Simulation summary

compound  system  functional  remark  result
oxygen vacancy (V_O) in amorphous InGaZnO4 quenched at 3 K/ps  mean over sites  DD-PBE0  a learned potential made the glass; not checked against measurements  E_a,min (single vacancy hop, q = +2) 0.69 eV
substrate-free HfO2 film with a thickness of 6 cation layers, cut parallel to the (001) plane of the polar Pca21 crystal  polar axis c, 1×2 cell, with 2 × (OH⁻ added on the positive face and H⁺ added on the negative face), doped with 1 N for O and 1 F for O per 52 Å² cell, dopants in the outermost cation layer at the polarization's negative face  r2SCAN+rVV10  not checked against measurements  solution energy (taking up HF and NH3 and giving off H2O) 0.161 eV per N
a-SiO2 (4.1 F/nm²)  etch step (*O)2SiF2 + H(g) → (*O)SiHF2 + *O• (H• breaking the Si-O back bond, from the Si side), at a site with one Si that starts bonded to F at 1.56, F at 1.58, O at 1.60 and O at 1.61 Å, whose 1.60 Å bond breaks, 1.45 nm² cell  r2SCAN+rVV10  one patch of a glass that a learned potential made; one site of one small amorphous model; the surface is metastable, as it has a lower form; charges from the smooth valence density  transition-state Bader charge q of the reacting oxygen atom -1.09 e; transition-state Bader charge q of the reacting silicon atom 3.16 e; transition-state Bader charge q of the reacting hydrogen atom -0.56 e
Pt/Pt(2 ML)/Ru(0001) (single adatom, pseudomorphic film)  -  DFT (PBEsol)  not checked against measurements; the added element's arrangement is assumed  ΔE_hop, easy direction 0.256 eV
otherwise clean Si(001) surface in its 2×1 reconstruction under +1.5% in-plane strain  reaction Cl* + H* → HCl(g) (recombinative desorption) at the two atoms of one dimer (Si-Cl and Si-H), 2.44 nm² cell  r2SCAN+rVV10  not checked against measurements  reaction energy ΔE_r to the isolated products 2.95 eV; reaction energy with products still adsorbed 2.84 eV; ΔE_des of the gaseous product 0.10 eV